Calculated properties

compound & symmetry & functional & remark & result \\
\hline
Ac3O4At & P4/mmm & r2SCAN & - & Ac 6d orbital occupancy per atom 1.2; normalized first moment of the occupied Ac 6d projected density of states about the VBM -1.60 eV; Ac 5f orbital occupancy per atom 0.4; normalized first moment of the occupied Ac 5f projected density of states about the VBM -1.01 eV; O 2p orbital occupancy per atom 4.7; normalized first moment of the occupied O 2p projected density of states about the VBM -1.03 eV \\
CsNaMoO$_{4}$·2H$_{2}$O & P2$_{1}$2$_{1}$2$_{1}$ & r2SCAN & - & Na NQCC (absolute value) 1.51 MHz; highest pure quadrupole resonance frequency of sodium 0.872 MHz; V$_{zz}$ at the Mo nucleus 1.51 ×10²¹ V/m²; Mo quadrupolar asymmetry parameter η$_{Q}$ 0.93; Mo NQCC (absolute value) 0.802 MHz; highest pure quadrupole resonance frequency of molybdenum 0.214 MHz \\
Ti2W2Rh & I4/mmm & r2SCAN & - & imaginary part of the interband dielectric function at 0.5 eV 59; imaginary part of the interband dielectric function at 0.75 eV 51; imaginary part of the interband dielectric function at 1 eV 48; imaginary part of the interband dielectric function at 1.25 eV 42; imaginary part of the interband dielectric function at 1.5 eV 40; imaginary part of the interband dielectric function at 2 eV 32 \\
Sr$_{5}$Pd$_{2}$Au$_{2}$ & Cmce & r2SCAN & - & volume per atom 30.2 Å^3/atom \\
Zr$_{2}$AlSi & Pmmn & r2SCAN & - & theoretical E$_{g}$ 0.00 eV \\
Y$_{5}$SnTe$_{5}$ & C2/m & r2SCAN+rVV10 & - & band center ε_5s − E$_{F}$ of occupied Te states -12.02 eV; Te 5p orbital occupancy per atom 4.6; band center ε_5p − E$_{F}$ of occupied Te states -3.64 eV \\
ordered Ba$_{0.5}$Sr$_{0.5}$H$_{2}$ & P4/mmm & r2SCAN & - & volume per atom 18.9 Å^3/atom \\
PdCu$_{3}$Au$_{3}$ & R$\bar{3}$ & r2SCAN & - & mean imaginary dielectric constant ε₂ due to interband transitions at wavelengths of 800 to 2500 nm 9.9 \\
Sc$_{4}$RuPt$_{3}$ & P4/mmm & r2SCAN & - & real dielectric function ε$_{1}$(633 nm) -6.9; ε″(633 nm) 9.2 \\
SrPdO$_{2}$ & Cmme & r2SCAN & - & imaginary part of the interband dielectric function at 3 eV 3.2; imaginary part of the interband dielectric function at 5 eV 5.3 \\
C$_{8}$H$_{8}$INO$_{4}$S & P$\bar{1}$ & r2SCAN+rVV10 & - & E above hull 259 meV atom⁻¹; energy of cohesion 4.73 eV/atom; theoretical density 2.22 g/cm^3; ΔE$_{f}$ with SOC -0.330 eV/atom \\
Cs$_{2}$KFeOF$_{5}$ & I4mm & r2SCAN+U & - & volume per atom 18.1 Å^3/atom \\
Ce$_{4}$FeO$_{10}$ & P2/c & r2SCAN+U & - & E above hull 124 meV atom⁻¹; theoretical density 6.77 g/cm^3 \\
BaAlSi$_{4}$O$_{3}$N$_{5}$ & Cmc2$_{1}$ & r2SCAN & - & bulk/shear modulus ratio 1.82; longitudinal sound velocity 8.44 km/s; v$_{t}$ 4.75 km/s; mean sound speed 5.28 km/s; Debye temperature (Θ$_{D}$) 671 K; amorphous limit of the lattice thermal conductivity 1.8 W/m-K \\
CuSn(BO3)2 & P-1 & r2SCAN & - & electron effective mass m* 20.00 m0 \\
Y$_{2}$InGe$_{2}$ & P4/mbm & r2SCAN & metallic, and in good metals electrons carry most of the heat & bulk/shear modulus ratio 2.09; longitudinal sound velocity 4.37 km/s; v$_{t}$ 2.36 km/s; mean sound speed 2.64 km/s; Debye temperature (Θ$_{D}$) 277 K; amorphous limit of the lattice thermal conductivity 0.63 W/m-K \\